Simulation summary

## Be2CdTe3 (I4/mmm)
DFT (r2SCAN) results
density: 6.165 g/cm³
mean distance to the nearest neighbour: 2.615 Å
lattice constant a: 4.030 Å
lattice constant c: 17.02 Å
mean distance from the Be site to its 6 nearest neighbours: 2.814 Å

## Mg6TeSe5 (C2/m)
hybrid DFT (HSE06) results
remark: doubtful
mean electron effective mass: 0.27 m_e